| Crystal | Symmetry | System | Method | Remark | Result |
|---|---|---|---|---|---|
| Rb₄AuBr₃ | Cmmm, No. 65 | neutral Rb self-interstitial (Rbᵢ), 32-atom simulation cell | HSE | - | theoretical widest DOS gap near the Fermi level EF 3.427 eV; theoretical energy gap between occupied and unoccupied states 0.230 eV; net spin magnetization integrated over the cell 1 μ_B; maximum spin magnetic moment on a single atom 0.043 μ_B |
| BaGaAl | P-6m2 | (11-20) surface, 4.4 Å film | HSE | - | theoretical E_gap 0.00 eV |
| IrGe₄ | P3₁21, No. 152 | - | optB88-vdW | - | average DOS within approximately ±0.4 eV of the Fermi level 0.247 states/eV per atom |
| Zr₂PdH₂ | - | thin film exposing the (100) face, t ≈ 8 Å, outermost H atoms replaced with F | r²SCAN | - | theoretical E_gap 0.00 eV |
| Sr2CoReO6 | P21/c | (010) surface, 8.3 Å film | GGA-PBEsol | not the ground state; doubtful | E_surf 1.15 J m⁻² |
| Sc₃NiAl₅ | P31m, No. 157 | neutral Sc-on-Al antisite defect (Sc(Al)) (6-fold site), 27-atom simulation cell | GGA-PBEsol | - | average DOS within approximately ±0.4 eV of the Fermi level 0.483 states/eV per atom |
| ZnN6 | C2 | neutral N vacancy (site 6 of 8), 42-atom cell, Zn-rich | SCAN+rVV10 | doubtful: it includes the strain energy of another functional's geometry | formation energy 0.51 eV |
| La₂Cu₉Mn₃P₇ | P-6, No. 174 | Te at the P position (Te(P)) (next to 3 Cu and 6 Mn), 1 of 14 replaced | PBEsol+DMFT | not the ground state | max. long-lived d moment (PM state) 3.720 μ_B; highest instantaneous on-site magnetic moment of the d electrons 3.825 μ_B |